First-principles data

r2SCAN+D3(BJ) gives C8H6S2 (P2_1/c) a compression modulus of 11 GPa.

HSE predicts that Cu3K2RbAs2 (R-3m) has a compression modulus of 24 GPa.

r²SCAN predicts that W3Si2 (P4/mbm) has a compression modulus of 271 GPa.

GGA-PBEsol gives SrRuFeO6 (P-31c) (remark: doubtful) a compression modulus of 107 GPa.

rVV10 predicts that C18H14N2O2Te2 (P21/c) has a compression modulus of 16 GPa.

PET-OMAD-S (machine-learned potential) predicts that Zn3CdS3Se (Pmm2) has a compression modulus of 68 GPa.

GGA-PBEsol predicts that ZnIr2Cr (P4/mmm) has a compression modulus of 270 GPa.

r²SCAN gives GaYBr6 (Fm-3m) a compression modulus of 35 GPa.

HSE predicts that AlAuNb (P6_3/mmc) has a compression modulus of 172 GPa.

r²SCAN predicts that K2NaZnF6 (I4/m) (remark: doubtful) has a compression modulus of 50 GPa.

MACE-MPA-0 (machine-learned potential) predicts that Au2Zr2C (R-3m) (cell parameters taken from Ti2Au2C) has a compression modulus of 292 GPa.

MACE-MPA-0 (machine-learned potential) predicts that CuCaOS (P6_3mc) has a compression modulus of 76 GPa.

MACE-MPA-0 (machine-learned potential) predicts that SnU (P6_3/mmc) has a compression modulus of 79 GPa.

PET-OMat-S (machine-learned potential) gives Ni4Mn4Fe (I4/mmm) (remark: not the ground state) a compression modulus of 112 GPa.

MACE-MPA-0 (machine-learned potential) predicts that RuScNa2O6 (Fm-3m) has a compression modulus of 124 GPa.

Stillinger-Weber (force field) predicts that Zn4HgS3Se2 (Imm2) has a compression modulus of 76 GPa.

SevenNet-l3i5 (machine-learned potential) gives Al3MnSr (Pm-3m) a compression modulus of 75 GPa.

r²SCAN predicts that AlZnNiSc (F-43m) has a compression modulus of 120 GPa.

GGA-PBEsol predicts that CsKGe2H6 (Pm) has a compression modulus of 12 GPa.

r²SCAN gives Ca3BaS4 (Cmmm) a compression modulus of 56 GPa.

MACE-MPA-0 (machine-learned potential) predicts that Au8Mg (I4/mmm) has a compression modulus of 122 GPa.

r²SCAN predicts that GaMn2Re (Fm-3m) has a compression modulus of 282 GPa.

SevenNet-l3i5 (machine-learned potential) gives IrZr6Se2 (P-62m) a compression modulus of 121 GPa.

PET-OMat-S (machine-learned potential) predicts that Ta2RuGe2 (P4/mbm) (on the lattice of Hf2RuGe2) has a compression modulus of 138 GPa.

WC predicts that Pb2HgMgAs4 (I-4) has a compression modulus of 45 GPa.

PET-MAD-S 1.6 (machine-learned potential) predicts that Zr3TiC2Ga2 (P3m1) (cell parameters taken from Zr3TiC2Sn2) has a compression modulus of 89 GPa.

rVV10 gives Zn4Pt5Mn (P4/mmm) a compression modulus of 166 GPa.

MACE-MPA-0 (machine-learned potential) predicts that Zn2Hg2STe3 (Pmmm) has a compression modulus of 44 GPa.

SevenNet-0 (machine-learned potential) gives SnV6Si (Pm-3) a compression modulus of 165 GPa.

PET-OMat-S (machine-learned potential) predicts that NbB12 (Fm-3m) has a compression modulus of 234 GPa.

r²SCAN gives AgTaO3 (Pm-3m) a compression modulus of 227 GPa.

MACE-MPA-0 (machine-learned potential) gives InAgTeSe (P1) (P1 atomic arrangement with 58% mixed pairs) a compression modulus of 38 GPa.